| compound | system | functional | remark | initial-state contribution to the O 1s binding energy shift from the average over O atoms in the defect-free film [eV] | O 1s binding energy shift in the initial-state approximation, relative to the same atom without the defect [eV] |
|---|---|---|---|---|---|
| amorphous InGaZnO4 generated with a cooling rate of 270 K/ps | O atom (bonded to 1 In, 1 Ga and 1 Zn; 3.31 Å from the defect) at interstitial H (charge -1; as a hydroxyl; nearest metals Ga at 2.4 Å, In at 2.5 Å, Zn at 2.6 Å, In at 2.7 Å and Zn at 2.7 Å) | DFT (r2SCAN) | not checked against measurements; a learned potential made the glass; it may ionize in a larger cell; metals trap two of the electrons, and in HSE06 such forms are almost never as stable as charge +1; includes a lasting rearrangement of the glass; without the cell's charged background, about 0.2 eV higher per unit of positive charge; with the core hole its sign may differ | 0.25 | 0.20 |